beta-trisilicon tetranitride, Au dopant on a Si site, total spin moment of 0 μB in the -1 charge state and 1 μB in the -2 charge state, with a metastable structure in the -1 charge state | HISS (remark: a lower electronic state was found; such values missed their lab check) | reorganisation energy λ for q = -1, starting at the q = -2 equilibrium geometry 0.71 eV | S (q = -1, from the q = -2 geometry) 24 | effective phonon energy at charge -1, -1/-2 configuration coordinate 23 meV | reorganisation energy λ for q = -2, starting at the q = -1 equilibrium geometry 0.74 eV | S (q = -2, from the q = -1 geometry) 26 | effective phonon energy at charge -2, -1/-2 configuration coordinate 22 meV
baddeleyite-type hafnium dioxide, Li dopant on a Hf site, μ_tot(q = -2) = 1 μB, μ_tot(q = -3) = 0 μB | HSE (remark: one charge is never the lowest (negative U); from an extrapolated curve; such values missed their lab check) | reorganisation energy λ for q = -2, starting at the q = -3 equilibrium geometry 1.21 eV | S (q = -2, from the q = -3 geometry) 34
diamond cubic Si (Fd-3m), interstitial Cl, net spin 0 μB at charge +1 and 1 μB at charge 0 | DD-r2SCAN (remark: such values missed their lab check) | reorganisation energy λ for q = +1, starting at the q = 0 equilibrium geometry 0.11 eV | S (q = +1, from the q = 0 geometry) 4.2 | effective phonon energy at charge +1, +1/0 configuration coordinate 26 meV | effective phonon energy at charge 0, +1/0 configuration coordinate 13 meV | emission bandwidth at 0 K for hole capture by a center of charge 0 0.16 eV
4H-carborundum (P63mc), S dopant on a C site, h configuration on the C sublattice, M(q = +2) = 0 μ_B, M(q = +1) = 1 μ_B | HSE (remark: from an extrapolated curve; such values missed their lab check) | reorganisation energy λ for q = +1, starting at the q = +2 equilibrium geometry 0.36 eV | S (q = +1, from the q = +2 geometry) 7.6
α-quartz silicon(IV) oxide, Zr dopant on a Si site, μ_tot(q = 0) = 0 μB, μ_tot(q = -1) = 1 μB | HISS (remark: the same atoms are lower as another defect; from an extrapolated curve; such values missed their lab check) | reorganisation energy λ for q = -1, starting at the q = 0 equilibrium geometry 1.75 eV | S (q = -1, from the q = 0 geometry) 55
gallium mononitride, interstitial H atom adjacent to a Ge dopant on a Ga site, total spin moment of 1 μB in the +1 charge state and 0 μB in the 0 charge state, with a metastable structure in the +1 charge state | HISS (remark: one charge is never the lowest (negative U); the pair isn't bound at some charges; such values missed their lab check) | reorganisation energy λ for q = +1, starting at the q = 0 equilibrium geometry 1.18 eV | S (q = +1, from the q = 0 geometry) 27 | effective phonon energy at charge +1, +1/0 configuration coordinate 40 meV | reorganisation energy λ for q = 0, starting at the q = +1 equilibrium geometry 1.41 eV | S (q = 0, from the q = +1 geometry) 26 | effective phonon energy at charge 0, +1/0 configuration coordinate 52 meV